Calculated properties

| Formula | Symmetry | System | Theory | Remark | Result |
|---|---|---|---|---|---|
| Ba2Mg2Sb3 | #12 | - | LDA | doubtful: the gap is so narrow that the bands may be inverted | mh* (harmonic average over directions) 0.357 m₀ |
| C14H4Se12 | P-1 | - | rVV10 | - | mh* (harmonic average over directions) 1.201 m₀ |
| LaLuO3 | #156 | - | r²SCAN | - | mh* (harmonic average over directions) 1.230 m₀ |
| W3Se2Te4 | #156 | -0.8% uniaxial strain along [1-100] | r²SCAN+rVV10 | - | mh* (harmonic average over directions) 0.641 m₀; elastic strain energy 0.763 meV atom⁻¹; uniaxial stress (tension positive) -1.206 GPa |
| K3AlF6 | #148 | - | SOGGA | doubtful | mh* (harmonic average over directions) 7.303 m₀ |
| Mo3WS12 | Cm | - | r²SCAN | - | mh* (harmonic average over directions) 0.798 m₀ |
| RbKCdO2 | I4mm | - | PBEsol+D3(BJ) | - | mh* (harmonic average over directions) 1.766 m₀ |
| CsBaI3 | #63 | - | r²SCAN | - | mh* (harmonic average over directions) 1.380 m₀ |
| C2H6N4Se2 | P21/c | - | rVV10 | - | mh* (harmonic average over directions) 1.286 m₀ |
| monoclinic SrBiO3 | - | -1.5% biaxial strain in the (010) plane | r²SCAN | doubtful | mh* (harmonic average over directions) 0.902 m₀ |
| tetragonal SiS2 | I-42d | at 3 GPa | rSCAN | - | mh* (harmonic average over directions) 0.990 m₀ |
| alpha-quartz GeO2 | P3121 | - | HSE06 | doubtful | mh* (harmonic average over directions) 3.785 m₀ |